DFT results

Ba8P4SO in No. 12 by DFT (PBEsol) (remark: doubtful: the cell and its end members may not have kept one structure) -> energy of mixing ΔE_mix (reference states: Ba4P2O and Ba4P2S, both in space group Cmce) 3.846 meV per atom